DFT results

With DFT (r2SCAN), we obtain for the (110) facet of Sc2Al2S2F7 in I4/mmm, No. 139 a surface energy of 0.76 J/m2.
With r2SCAN+rVV10, we obtain for the (310) facet of Zn4Be16Se19 in I-4, No. 82 a surface energy of 0.68 J/m2.
Calculations on the (210) facet of Ti13Rh4Pt15N6 in Pm-3m, No. 221 with DFT (PBEsol) yield a surface energy of 2.46 J/m2.
With r2SCAN+rVV10, we obtain for the (10-14) facet of Ag3ScSb2S6 in R3, No. 146 a surface energy of 0.49 J/m2.